At the r2SCAN-D4//ωB97X-D3(BJ) level, the gas-phase ion-pair formation e⁻ + IBr → I⁺ + Br⁻ + e⁻ (remark: not checked against measurements) shows an Eth (thermochemical, 0 K) of 8.84 eV.
According to CCSD(T)//ωB97X-D3(BJ), the reaction Sc(NH2)2(g) + e⁻ → Sc(NH2)⁻(g) + NH2(g) (remark: not checked against measurements) has an Eth (thermochemical, 0 K) of 3.48 eV.
According to ωB97M-V//ωB97X-D3(BJ), the gas-phase ion-pair formation e⁻ + MoO2Cl2(OMe2) → MoOCl2(OMe2)⁺ + O⁻ + e⁻ (remark: not checked against measurements) has an Eth (thermochemical, 0 K) of 11.42 eV.
At the ωB97M-V//ωB97X-D3(BJ) level, the gas-phase dissociative ionization e⁻ + BBr3(CO) → BBr2(CO) + Br⁺ + 2 e⁻ (remark: not checked against measurements) shows an Eth (thermochemical, 0 K) of 14.37 eV.
At the ωB97M-V//ωB97X-D3(BJ) level, electron-impact ion-pair formation from gas-phase TiClBr2 giving TiBr2⁺ and Cl⁻ (remark: not checked against measurements) shows an Eth (thermochemical, 0 K) of 8.83 eV.
According to PBE0-D3(BJ)//ωB97X-D3(BJ), the gas-phase dissociative electron attachment e⁻ + Mo(EtCp)2H → Mo(EtCp)2 + H⁻ (remark: not checked against measurements) has an Eth (thermochemical, 0 K) of 1.99 eV.
At the r2SCAN-D4//ωB97X-D3(BJ) level, the gas-phase dissociative electron attachment e⁻ + MoF → Mo + F⁻ (remark: not checked against measurements) shows an Eth (thermochemical, 0 K) of 1.54 eV.
According to CCSD(T)//ωB97X-D3(BJ), In⁻ formation from gaseous In(SH) by electron attachment with loss of neutral SH (remark: not checked against measurements; an atom's spin-orbit lowering may be too small) has an Eth (thermochemical, 0 K) of 2.89 eV.
According to r2SCAN-D4//ωB97X-D3(BJ), the gas-phase dissociative electron attachment e⁻ + SiH(OMe) → SiH⁻ + OCH3 (remark: not checked against measurements) has an Eth (thermochemical, 0 K) of 2.94 eV.
According to r2SCAN-D4//ωB97X-D3(BJ), the gas-phase electron-impact dissociative ionization e + POBr3 → PBr3⁺ + O + 2e (remark: not checked against measurements) has an Eth (thermochemical, 0 K) of 14.30 eV.
According to ωB97M-V//ωB97X-D3(BJ), the gas-phase dissociative ionization e⁻ + SnH3Me → SnH3⁺ + CH3 + 2 e⁻ (remark: not checked against measurements) has an Eth (thermochemical, 0 K) of 10.48 eV.
At the ωB97M-V//ωB97X-D3(BJ) level, the gas-phase dissociative electron attachment e⁻ + WI → W + I⁻ (remark: not checked against measurements; a ground state's spin is unsure) shows an Eth (thermochemical, 0 K) of -0.06 eV.
According to r2SCAN-D4//ωB97X-D3(BJ), electron attachment to an isolated SiF2(NiPr2) molecule with dissociation into neutral SiF2 and the NiPr2⁻ anion (remark: not checked against measurements) has an Eth (thermochemical, 0 K) of 1.46 eV.
According to CCSD(T)//ωB97X-D3(BJ), the gas-phase dissociative ionization e⁻ + NbCl → Nb + Cl⁺ + 2 e⁻ (remark: not checked against measurements) has an Eth (thermochemical, 0 K) of 17.42 eV.
At the r2SCAN-D4//ωB97X-D3(BJ) level, the gas-phase ion-pair formation e⁻ + SiMe3(acac) → SiMe2(acac)⁺ + CH3⁻ + e⁻ (acac: acetylacetonato) (remark: not checked against measurements) shows an Eth (thermochemical, 0 K) of 7.16 eV.
At the r2SCAN-D4//ωB97X-D3(BJ) level, the gas-phase negative-ion formation process InF + e⁻ → F + In⁻ (remark: not checked against measurements; an atom's spin-orbit lowering may be too small) shows an Eth (thermochemical, 0 K) of 4.94 eV.